{"formula": "Ge3Si3N8", "sg": "C2", "case": "+2.25% biaxial strain in the (010) plane, other dimensions held", "xc": "PBE", "nearest-neighbor distance averaged over all atoms [angstrom]": 1.802, "d_min(N–first shell) [angstrom]": 1.767, "maximum first-shell bond length around nitrogen [angstrom]": 1.921}
{"formula": "Ag2B3", "sg": "No. 194", "case": "on the lattice of Ru2B3", "xc": "PBE", "nearest-neighbor distance averaged over all atoms [angstrom]": 1.951, "average distance from the Ag site to its 7 nearest neighbors [angstrom]": 2.235}